At the r²SCAN level, tetragonal Cr<sub>8</sub>Rh (I4/mmm) shows a mean Bader basin volume (Cr) of 12.6 Å³ and a mean Bader basin volume (Rh) of 18.2 Å³. According to r²SCAN, monoclinic Y<sub>2</sub>Zr<sub>4</sub>Al<sub>3</sub>C<sub>3</sub> (C2/c) has a mean Bader basin volume (Y) of 16.3 Å³, a mean Bader basin volume (Zr) of 14.5 Å³, a mean Bader basin volume (Al) of 26.9 Å³ and a mean Bader basin volume (C) of 15.8 Å³. At the r2SCAN+U+rVV10 level, CsPbCoCl5 (C2/c) shows a mean Bader basin volume (Cs) of 38.8 Å³, a mean Bader basin volume (Pb) of 24.6 Å³, a mean Bader basin volume (Co) of 13.2 Å³ and a mean Bader basin volume (Cl) of 35.3 Å³. According to r2SCAN+U, Sr3NiGe2O8 (P-3m1) has a mean Bader basin volume (Sr) of 16.6 Å³, a mean Bader basin volume (Ni) of 8.6 Å³, a mean Bader basin volume (Ge) of 7.5 Å³ and a mean Bader basin volume (O) of 14.4 Å³. According to r²SCAN, Ca4Cu5P6 (Cmcm) has a mean Bader basin volume (Ca) of 13.0 Å³, a mean Bader basin volume (Cu) of 13.8 Å³ and a mean Bader basin volume (P) of 24.1 Å³. At the r²SCAN level, LiAgIrF6 (C2/c) shows a mean Bader basin volume (Li) of 3.0 Å³, a mean Bader basin volume (Ag) of 19.5 Å³, a mean Bader basin volume (Ir) of 12.5 Å³ and a mean Bader basin volume (F) of 14.4 Å³. At the r²SCAN level, monoclinic CdInF<sub>5</sub> (C2/c) shows a mean Bader basin volume (Cd) of 14.5 Å³, a mean Bader basin volume (In) of 11.3 Å³ and a mean Bader basin volume (F) of 16.4 Å³. According to r²SCAN, triclinic CoMn<sub>2</sub>RuN<sub>4</sub> (P1) has a mean Bader basin volume (Co) of 9.5 Å³, a mean Bader basin volume (Mn) of 9.0 Å³, a mean Bader basin volume (Ru) of 13.6 Å³ and a mean Bader basin volume (N) of 10.8 Å³. According to r²SCAN, tetragonal BaCu<sub>6</sub>As<sub>2</sub> (P4/mmm) has a mean Bader basin volume (Ba) of 26.3 Å³, a mean Bader basin volume (Cu) of 12.8 Å³ and a mean Bader basin volume (As) of 24.4 Å³. According to r²SCAN, trigonal KIrZnH<sub>6</sub> (P312) has a mean Bader basin volume (K) of 22.3 Å³, a mean Bader basin volume (Ir) of 20.4 Å³, a mean Bader basin volume (Zn) of 12.8 Å³ and a mean Bader basin volume (H) of 8.2 Å³. According to r2SCAN+U, orthoferrite TmFeO<sub>3</sub> has a mean Bader basin volume (Tm) of 11.9 Å³, a mean Bader basin volume (Fe) of 7.3 Å³ and a mean Bader basin volume (O) of 11.9 Å³. At the r²SCAN level, tetragonal IrPd<sub>4</sub>In<sub>5</sub> (P4/mmm) shows a mean Bader basin volume (Ir) of 20.6 Å³, a mean Bader basin volume (Pd) of 18.4 Å³ and a mean Bader basin volume (In) of 15.8 Å³.